First-principles data

crystal  space group  case  functional  remark  result
Ta2WSe4Te2  P3m1  S substituting for Te (site 1 of 2), 1 in 8  r2SCAN+rVV10  -  substitutional energy -1.4 eV
La3P2S  P-3m1  (11-20) surface, 4.2 Å film  hybrid DFT (HSE06)  -  work function φ 2.2 eV
MoRu<sub>4</sub>Al<sub>3</sub>  I4/mmm  silver substituting for ruthenium, substituted fraction x = 1/16  SG4  doubtful  substitutional energy 1.2 eV
InAuZrTe<sub>3</sub>  P2<sub>1</sub>/m  -  DFT-PBEsol  without LO-TO splitting  highest optical phonon frequency at Γ 213 cm⁻¹
AcLaS<sub>4</sub>  Cm  -  DFT-PBEsol  -  K<sub>0</sub> 65 GPa
HfW<sub>2</sub>C<sub>2</sub>  R-3m  neutral tungsten on the hafnium site, supercell of 35 atoms  DFT (r2SCAN)  -  density of electronic states g(E) within roughly 0.4 eV on either side of the Fermi level 0.417 states/eV per atom
ScIn2N3  P3m1  (11-20) surface, 5.2 Å film  hybrid DFT (HSE06)  -  conduction band minimum below the vacuum level 3.5 eV
TaRh  Pmma  zirconium substituting for tantalum (site 1 of 2), substituted fraction x = 1/12  r2SCAN+SOC  doubtful: it includes the strain energy of another functional's geometry  substitutional energy -0.2 eV
Pd<sub>3</sub>Te<sub>4</sub>  C2/m  -  SevenNet-0 (machine-learned potential)  -  volume per atom 24 Å3/atom
AgCu<sub>2</sub>SbSe<sub>4</sub>  I-42m  -  hybrid DFT (HSE06)  -  density of electronic states g(E) within roughly 0.4 eV on either side of the Fermi level 0.051 states/eV per atom
MgCoCrS<sub>4</sub>  Imma  vanadium substituting for chromium, substituted fraction x = 1/4  hybrid DFT (HSE06)  doubtful: it includes the strain energy of another functional's geometry  substitutional energy -0.7 eV
(110) HfPdCuGa surface  F-43m  t<sub>film</sub> = 4.4 Å  PET-OMAD-S (machine-learned potential)  -  specific surface energy 1.6 J m-2
Ti<sub>3</sub>Cu<sub>4</sub>Al<sub>2</sub>  P-3m1  -  hybrid DFT (HSE06)  doubtful: it includes the strain energy of another functional's geometry  formation enthalpy -0.3 eV per atom
(001) ZrFe<sub>4</sub>Si<sub>2</sub> surface  P4<sub>2</sub>/mnm  t<sub>film</sub> = 9.2 Å  MS-PBEl  -  net spin moment 1.3 μB/atom
UNi<sub>2</sub>  P6<sub>3</sub>/mmc  neutral vacancy on the nickel sublattice (site 1 of 2), supercell of 36 atoms  DFT (r2SCAN)  -  density of electronic states g(E) within roughly 0.4 eV on either side of the Fermi level 1.373 states/eV per atom; spin polarization ratio near the Fermi energy 28.33 %; total magnetization of the cell 19.54 Bohr magnetons; largest local spin magnetic moment μ<sub>spin</sub> 1.527 Bohr magnetons
Mg<sub>2</sub>CdZn<sub>4</sub>O<sub>7</sub>  R3m  neutral magnesium on the zinc site (site 1 of 4), pure-element reservoirs, 42-atom supercell  hybrid DFT (HSE06)  -  E<sub>f</sub> -2.4 eV
D03 Fe3Ga  Fm-3m  Hg substituting for Ga, 12.5% Hg  DFT-PBEsol  doubtful: the average over energy may be far from the value at the Fermi level itself, and can even change the other way  density of electronic states g(E) within roughly 0.4 eV on either side of the Fermi level 0.992 states/eV per atom; spin polarization ratio near the Fermi energy -29.05 %
(110) HfZr<sub>3</sub>CN<sub>3</sub> surface  P4mm  t<sub>film</sub> = 4.6 Å  DFT-PBEsol  -  specific surface energy 1.8 J m-2
InSbSe<sub>3</sub>  -  lead substituting for indium in a sheet, dopant: Pb, 14.3%  HSEsol  -  theoretical widest band gap in the vicinity of the Fermi level 0.780 eV; theoretical HOMO-LUMO gap 0.285 eV; total magnetization of the cell 1 Bohr magnetons; largest local spin magnetic moment μ<sub>spin</sub> 0.106 Bohr magnetons
Ca<sub>3</sub>Al<sub>3</sub>Si<sub>2</sub>TaO<sub>14</sub>  P321  neutral vacancy on the calcium sublattice, supercell of 46 atoms  DFT (r2SCAN)  -  average outward breathing displacement of the defect's nearest neighbours 0.191 Å; maximum atomic displacement in the host lattice 0.471 Å
Mg4Pt2InAl  P-6m2  -  SevenNet-0 (machine-learned potential)  -  formation enthalpy -0.6 eV per atom
Nb<sub>2</sub>Au  -  (100) surface slab, thickness of about 8 Å, with substitution of the outermost Nb by Zr  DFT-PBEsol  -  work function φ 3.6 eV
Sb<sub>2</sub>STe<sub>2</sub>  Pm  -  MACE-MPA-0+D3(BJ) (machine-learned potential)  -  Voigt–Reuss–Hill shear modulus 14.94 GPa; VRH Young's modulus 38.43 GPa; Voigt-Reuss-Hill Poisson ratio ν<sub>VRH</sub> 0.286
InAl<sub>6</sub>Sb<sub>7</sub>  R3m  -  DFT (r2SCAN)  -  formation enthalpy -0.3 eV per atom